First-principles data

WZnBa₂O₆ (Fm3̄m, #225) was studied in DFT-r2SCAN, where its density equals 7.67 g/cm3, its formation energy with respect to competing phases equals -17 meV atom⁻¹ and its cohesive energy (E_coh) equals 5.76 eV/atom.
Within DFT-r2SCAN, NbCF (P4/mmm) is found to have a density of 5.37 g/cm3, a formation energy with respect to competing phases of 336 meV atom⁻¹, a cohesive energy (E_coh) of 6.32 eV/atom and a density of states at the Fermi energy of 0.08 per eV per atom.
Sn₂PdNiZr₂ (P4̄m2, #115) was studied in DFT-r2SCAN, where its density equals 7.99 g/cm3, its formation energy with respect to competing phases equals 10 meV atom⁻¹ and its cohesive energy (E_coh) equals 5.24 eV/atom.
In the lab, K2O2 (Cmce) shows a density of 2.4 g/cm³. Within DFT-r2SCAN, K2O2 (Cmce) is found to have a density of 2.43 g/cm3 and a cohesive energy (E_coh) of 3.03 eV/atom.
Within DFT-r2SCAN, KAsTe (R3̄m, #166) is found to have a density of 3.55 g/cm3, a formation energy with respect to competing phases of -3 meV atom⁻¹ and a cohesive energy (E_coh) of 2.70 eV/atom.
Cd₂Pd₄HfMg₃ (C2/m, #12) was studied in DFT-PBEsol, where its density equals 8.70 g/cm3, its formation energy with respect to competing phases equals 12 meV atom⁻¹ and its density of states at the Fermi energy equals 0.36 per eV per atom.
Within r2SCAN+rVV10, Al₇LiAs₆S₂ (Pbam, #55) is found to have a density of 3.33 g/cm3, a formation energy with respect to competing phases of 22 meV atom⁻¹ and a cohesive energy (E_coh) of 4.07 eV/atom.
Within DFT-r2SCAN, Be4Si3BC3N (R3m) is found to have a density of 2.89 g/cm3, a formation energy with respect to competing phases of 59 meV atom⁻¹ and a cohesive energy (E_coh) of 5.62 eV/atom.
Within DFT-r2SCAN, Hf₃ZnN₂ (P6₃/mmc, #194) is found to have a density of 12.31 g/cm3, a formation energy with respect to competing phases of 103 meV atom⁻¹, a cohesive energy (E_coh) of 6.37 eV/atom and a density of states at the Fermi energy of 0.53 per eV per atom.
Within DFT-r2SCAN, FeB3 (P-1) (no spin) is found to have a density of 4.97 g/cm3, a cohesive energy (E_coh) of 5.90 eV/atom and a density of states at the Fermi energy of 0.246 per eV per atom.
Ba4PtSe3 (Pm-3m) was studied in r2SCAN+rVV10, where its density equals 5.81 g/cm3, its formation energy with respect to competing phases equals 54 meV atom⁻¹ and its cohesive energy (E_coh) equals 4.85 eV/atom.
PbZr (Cmcm, #63) was studied in DFT-r2SCAN, where its density equals 10.16 g/cm3, its formation energy with respect to competing phases equals 146 meV atom⁻¹, its cohesive energy (E_coh) equals 4.45 eV/atom and its density of states at the Fermi energy equals 0.30 per eV per atom.
Within DFT-r2SCAN, Th₃Ba₄O₁₀ (Pbca, #61) is found to have a density of 7.23 g/cm3, a formation energy with respect to competing phases of 17 meV atom⁻¹ and a cohesive energy (E_coh) of 6.72 eV/atom.
Within DFT-r2SCAN, VNbY₂O₈ (I4̄, #82) is found to have a density of 5.13 g/cm3, a formation energy with respect to competing phases of 20 meV atom⁻¹ and a cohesive energy (E_coh) of 6.86 eV/atom.
GaSbSe (Pbam, #55) was studied in r2SCAN+D4, where its density equals 5.36 g/cm3 and its formation energy with respect to competing phases equals 10 meV atom⁻¹.
Mg₃Y₄Si₂ (P2/m, #10) was studied in DFT-r2SCAN, where its density equals 3.58 g/cm3, its formation energy with respect to competing phases equals 124 meV atom⁻¹, its cohesive energy (E_coh) equals 3.82 eV/atom and its density of states at the Fermi energy equals 0.58 per eV per atom.